Calculated properties

crystal  symmetry  system  functional  remark  total spin moment m_s of the cell [μ_B]  largest local spin magnetic moment μ_spin [μ_B]
O1-NiO2  P-3m1  Br substituting for O, 8.33% Br  r2SCAN+rVV10  -  1  0.309
lanthanum palladium zinc oxide (La2PdZnO6)  R-3  neutral Pd on the La site (Pd_La), 30-atom supercell  EV93  -  1.007  0.510
cubic BaZrO3  Pm-3m  P substituting for O, 8.33% P  DFT (PBEsol)  -  1  0.436
Rb2GeCl4Br2  I4/mmm  Se substituting for Cl, 1 in 16  r2SCAN meta-GGA  -  1  0.521
CrZnPO5  P-1  Au replacing Zn (Au_Zn), 1/4 substitution  r2SCAN meta-GGA  -  1  2.455
antifluorite Mg2Si  -  S replacing Si (S_Si), 1/16 substitution  vdW-DF  doubtful  0.190  0.009
HgCd2S2Se  Imm2  As replacing Se (As_Se), 1/5 substitution  DFT-LDA  doubtful: the moment doesn't fit the electron count, so bands are partly filled on this k-mesh  0.674  0.203
MoCuO4-III  -  Cl replacing O (Cl_O) (next to 1 Cu and 2 Mo), 6.25% Cl substitution  vdW-DF-cx  not the ground state; doubtful: the moment doesn't fit the electron count, so bands are partly filled on this k-mesh  1.648  0.458
OsRb2O2F4  C2/m  N replacing O (N_O), 1/8 substitution  DFT (PBEsol)  -  0.990  0.439
SnS2  -  Sb substituting for S in a sheet, 1 in 24  DFT (PBEsol)  -  1  0.183
Al8PAs3Sb4  Pm  neutral Al vacancy (site 5 of 8), 32-atom cell  r2SCAN+D4  doubtful: the moment doesn't fit the electron count, so bands are partly filled on this k-mesh  1.22  0.205
magnesium vanadium oxide (Mg3V2O8)  R-3m  Sn replacing vanadium (Sn_V), 1/4 substitution  DFT (PBEsol)  -  1  0.265